DFT results

CsPt9AgSiSb2 (Amm2, No. 38) by r2SCAN -> magnetization M 0.00 μ_B/atom
Au4Cd3Zn (Pmma, No. 51) by r2SCAN -> atomic volume 18.0 Å^3/atom
Mn2Ni8Ga3Al2Si(10-17) surface (R3m, No. 160) by r2SCAN -> surface energy σ 1.87 J m-2
In3Sn3Sb2 (P-4m2, No. 115) by r2SCAN -> root mean square Fermi velocity 7.17 10⁵ m/s, plasma frequency along the a axis 2.89 eV, plasma frequency along the b axis 2.89 eV, ħω_p,c 1.63 eV
HfAl4C4 (P-3m1) by r2SCAN -> theoretical density 5.28 g/cc, energy above the lowest-energy combination of other phases 15 meV atom⁻¹, energy of cohesion 6.09 eV per atom
NiMn2GeO6 (R3, No. 146), double counting: following, bands: r2scan, kelvin: 600, wavelength: 633 by r2SCAN+DMFT at 600 K with no U on the anions, paramagnetic, at long wavelengths -> static electronic refractive index (DFT+DMFT) 2.19
KTaSb2O6 (P-3m1, No. 164) by r2SCAN -> magnetization M 0.00 μ_B/atom
KBa3Hf2Nb2O12 (P-4m2) by r2SCAN+rVV10 -> current spin polarization (I_maj − I_min)/(I_maj + I_min) 0.00 %, root mean square Fermi velocity 4.14 10⁵ m/s, minimum plasma energy ħω_p over all directions 2.50 eV, resistivity × mean free path (ρλ) 32.2 10⁻¹⁶ Ω m², ρλ figure of merit along the optimum axis 32.2 10⁻¹⁶ Ω m², resistivity times electron mean free path along the axis where the product is largest 32.3 10⁻¹⁶ Ω m²
PbBi4Ta2O11Te(100) surface (P2/c, No. 13) by r2SCAN -> E_vac − E_VBM 5.37 eV
Li2CuO3 (C2/m, No. 12) by r2SCAN+U+rVV10 -> E_f -1.28 eV per atom
Ti2PTe2 (R-3m, No. 166) by optB86b-vdW -> E_f -0.95 eV per atom
ScGaTi2TaSbO12 (Cm), (010) surface by r2SCAN -> E_vac − E_VBM 7.98 eV
K2BiNbO6(110) surface (Fm-3m, No. 225) by r2SCAN -> surface energy σ 0.98 J m-2
V-phase Sc2AlSi2 by PBEsol -> magnetization M 0.00 μ_B/atom
Ge3SiO8 (Cmmm, No. 65), temperature: 300 by Boltzmann equation in r2SCAN+rVV10 -> average κ_L at room temperature (BTE, r2SCAN) 41.00 W/m·K, lowest directional κ_L at room temperature (r2SCAN+vdW) 34.9 W/m·K, max-to-min anisotropy ratio of the phonon thermal conductivity at room temperature from r²SCAN BTE calculations 1.43, average phonon linewidth-to-frequency ratio at room temperature from the Boltzmann transport equation with r2SCAN 0.70 %, relative coherence contribution to the lattice thermal conductivity at room temperature (BTE, r2SCAN) 1.00 %
NdAg3As (Cmme, No. 67) by BEEF-vdW -> E_f -0.44 eV per atom
C5A3 (pentacalcium trialuminate) by HSE06 -> cutoff MFP giving half of the total lattice thermal conductivity at room temperature by the BTE with the HSE06 hybrid functional 24.1 nm, four-phonon scattering rate normalized to the total rate for heat-carrying phonons at room temperature (BTE at the HSE06 level) 14.5 %
AsTeSe4 (C2/m, No. 12) by r2SCAN+rVV10 -> theoretical density 5.73 g/cc, energy above the lowest-energy combination of other phases 70 meV atom⁻¹, energy of cohesion 2.72 eV per atom, DOS at the Fermi level 0.45 per eV per atom
Fr4SeCl2 (Cmmm, No. 65) by r2SCAN -> magnetization M 0.00 μ_B/atom
germanium diselenide (P21/c, No. 14) by r2SCAN+rVV10 -> E_f -0.29 eV per atom; vs experimental value: GeSe2 (phase not stated): formation enthalpy = -93.2 kJ/mol (single crystal, 298.15 K, mean of two discrepant calorimetric methods, uncertainty 12 kJ/mol, fluorine combustion)
CoAl5Te3O18 (Cmm2, No. 35) by r2SCAN -> G 145 GPa, modulus of elasticity 359 GPa
ZnBe2S3 (I-4m2, No. 119), temperature: 300, grain: 20 by Boltzmann equation in r2SCAN -> average κ_L at room temperature (BTE, r2SCAN) 29.16 W/m·K, minimum principal component of κ_ph(300 K) from the BTE at the r²SCAN level 18.04 W/m·K, max-to-min anisotropy ratio of the phonon thermal conductivity at room temperature from r²SCAN BTE calculations 1.92, average phonon linewidth-to-frequency ratio at room temperature from the Boltzmann transport equation with r2SCAN 0.62 %, relative coherence contribution to the lattice thermal conductivity at room temperature (BTE, r2SCAN) 0.49 %, mean phonon thermal conductivity κ_ph at room temperature and 20 nm grain size calculated with the r2SCAN functional 6.1 W/m·K
Zr3B4C (R-3m, No. 166) by PBEsol -> E_f -1.02 eV per atom
CuAl3Sb2Te2 (Pmc21, No. 26) by HSE06 -> theoretical band gap 1.66 eV